A neutral S-on-Cu antisite in KCuS (P63/mmc) (24-atom cell, from the pure elements) was studied in TM (remark: doubtful: it includes the strain energy of another functional's geometry), where its defect formation energy equals 0.6 eV.

Within DFT-r2SCAN, the Ga(i)^{0} defect in Ga2Ca3Ge2 (Immm, no. 71) (35-atom supercell, referenced to the pure elements) is found to have a defect formation energy of 1.8 eV.

The Pd(Bi)^{0} defect (site 2 of 3) in Bi4Pd3CaBa2 (P-4m2, no. 115) (30-atom supercell, referenced to the pure elements) was studied in DFT (LDA) (remark: doubtful: it includes the strain energy of another functional's geometry), where its defect formation energy equals 1.4 eV.

Within r²SCAN+rVV10, a neutral O vacancy (5-fold site) in Sr2CrNbO6 (C2/m) (30-atom cell, from the pure elements) (remark: not the ground state; doubtful: it includes the strain energy of another functional's geometry) is found to have a defect formation energy of 6.1 eV.

A neutral Al vacancy in CaPt2AlGe (P4/nmm) (30-atom cell, from the pure elements) was studied in r²SCAN+SOC (remark: doubtful: it includes the strain energy of another functional's geometry), where its defect formation energy equals 2.6 eV.

The Va(Sn)^{0} defect (site 1 of 3) in Sn3Cu2Au (P-3m1, no. 164) (36-atom supercell, referenced to the pure elements) was studied in r²SCAN+D3(BJ)-ATM, where its defect formation energy equals 1.7 eV.

The Mg(Ga)^{0} defect in GaNiRuMg (F-43m, no. 216) (32-atom supercell, referenced to the pure elements) was studied in DFT-PBEsol (remark: doubtful), where its defect formation energy equals 1.2 eV.

Within DFT-r2SCAN, a neutral As vacancy in YNi4As2 (P42/mnm) (28-atom cell, from the pure elements) is found to have a defect formation energy of 3.0 eV.

Within vdW-DF2, a neutral Ca-on-Pb antisite in CaPb3 (Pm-3m) (32-atom cell, Ca-rich) (remark: doubtful: it includes the strain energy of another functional's geometry) is found to have a defect formation energy of -0.8 eV.

The Ir(i)^{0} defect in Ir6YGe3Si (P-6m2, no. 187) (33-atom supercell, referenced to the pure elements) was studied in PET-OMAD-S (machine-learned potential), where its defect formation energy equals 3.9 eV.

Within DFT-HSE06, the Ti(Co)^{0} defect (next to 8 Co and 4 Ti) in Co6MoTi (P4/mmm, no. 123) (32-atom supercell, referenced to the pure elements) (remark: doubtful: it includes the strain energy of another functional's geometry) is found to have a defect formation energy of -0.2 eV.

Within MACE-MPA-0 (machine-learned potential), the Va(P)^{0} defect in alpha-SrGeP2O8 (48-atom supercell, referenced to the pure elements) is found to have a defect formation energy of 11.9 eV.